DFT results

When the (1 1 0) surface of CsCl (caesium chloride) in Pm-3m, #221 (11.2 Å film) is calculated with PBE+D4, the surface energy σ is 0.23 J m-2.
We ran PET-OMat-S (machine-learned potential) on a neutral H interstitial in CaGa2P2 in P63/mmc (30-atom cell, from the pure elements) and found that its energy of formation is 0.95 eV.
When VNbO4(1 0 0) in Imm2, #44 (7.9 Å film) is calculated with r2SCAN, the theoretical Eg is 0.19 eV.
When MgZnGeO4 in Imma is calculated with LDA (remark: doubtful: it includes the strain energy of another functional's geometry), the formation enthalpy is -2.17 eV atom⁻¹.
We ran r2SCAN on ordered Al0.25In0.75As in P-43m, #215 (remark: doubtful: it includes the strain energy of another functional's geometry) and found that its formation enthalpy is -0.45 eV atom⁻¹.
When Sn_Ag in Ag (metallic silver) (1 in 27) is calculated with PBE, the unit-cell edge length a is 4.162 angstrom, the mean dopant–neighbour distance over the 12 closest atoms is 2.973 angstrom and the atomic volume change ΔΩ/Ω0 is 0.900 %.
We ran PET-OMAD-S (machine-learned potential) on H_i^0 in In2AlNAs2 in Imm2, #44 (30-atom cell, from the pure elements) and found that its energy of formation is -0.47 eV.
When W3Re(0 1 0) in Immm, #71 (4.4 Å film) is calculated with WC, the workfunction is 4.81 eV.